α-Al2O3 [R-3c], ruthenium replacing aluminum, spin state with total moment 2 μB for defect charge +1 and 1 μB for defect charge 0 | HSE06 | transition level above valence band (+1/0): 2.71 eV | transition level below conduction band (+1/0): 5.40 eV
zinc-blende ZnSe [F-43m], interstitial Cl | G0W0 from r2SCAN + r2SCAN relaxation energies (remark: a lower state may be missing; the host's gap may be too narrow; not converged with the cell's size; not checked against measurements) | transition level above valence band (+1/-1): 1.39 eV
MgO (magnesium oxide), copper replacing magnesium, energetically preferred configuration in each charge state | HSE06 (remark: not checked against measurements) | transition level above valence band (+1/0): 1.39 eV | pressure coefficient of the transition level's height above the valence band (+1/0): 11 meV/GPa | pressure coefficient of the transition level's depth below the conduction band (+1/0): 54 meV/GPa
normal spinel MgAl2O4, arsenic replacing aluminum | G0W0 from r2SCAN + r2SCAN relaxation energies (remark: an unsure finite-size correction; a charge may not be stable; the host's gap may be too narrow; not converged with the cell's size; not checked against measurements) | transition level above valence band (-2/-3): 7.61 eV | transition level above valence band (-3/-4): 7.70 eV